Computed values

At the DFT (PBEsol) level, AuNi₂Y₃ (P4/mmm) (remark: without LO-TO splitting) shows a highest-frequency Γ mode without LO–TO splitting of 180 cm^-1.
According to SevenNet-0 (machine-learned potential), Rh₃Sb (P6₃/mmc) (remark: without LO-TO splitting) has a highest-frequency Γ mode without LO–TO splitting of 192 cm^-1.